DFT results

compound; system; theory; remark; result
slab model of the orthorhombic Pca21 Hf₀.₅Zr₀.₅O₂ (111) surface (free-standing, 8 cation layers); polar axis c, Hf and Zr in alternate planes, with 4 H2O taken up on each face and 1 × (H⁺ taken off on the positive face and H⁺ added on the negative face) per 45 Å² cell; r2SCAN+rVV10; not checked against measurements; "effective coordination number in cation layer 1 (counted from the polarization's positive face) 6.9; effective coordination number in cation layer 2 (counted from the polarization's positive face) 6.8; effective coordination number in cation layer 3 (counted from the polarization's positive face) 6.8; effective coordination number in cation layer 4 (counted from the polarization's positive face) 6.8; effective coordination number in cation layer 5 (counted from the polarization's positive face) 6.8; effective coordination number in cation layer 6 (counted from the polarization's positive face) 6.8"
slab model of the orthorhombic Pca21 ZrO₂ (001) surface (free-standing, 6 cation layers); polar axis c, with 1 × (O replaced by 2 Cl) on each face per 27 Å² cell, faces named by its polarization as cut; r2SCAN+rVV10; "not checked against measurements; the film left that phase as it relaxed, and what it became depends on the search"; "effective coordination number in cation layer 1 (counted from the polarization's positive face) 6.3; effective coordination number in cation layer 2 (counted from the polarization's positive face) 6.7; effective coordination number in cation layer 3 (counted from the polarization's positive face) 6.8; effective coordination number in cation layer 4 (counted from the polarization's positive face) 6.8; effective coordination number in cation layer 5 (counted from the polarization's positive face) 6.7; effective coordination number in cation layer 6 (counted from the polarization's positive face) 6.3"
m-HfO₂ (-111) slab in vacuum (P21/c, 5 cation layers); at +1.5% biaxial strain, bare; r2SCAN+rVV10; not checked against measurements; "effective coordination number in cation layer 1 (counted from the surface, mean of both faces) 5.8; effective coordination number in cation layer 2 (counted from the surface, mean of both faces) 6.7; effective coordination number in cation layer 3 (counted from the surface, mean of both faces) 6.7"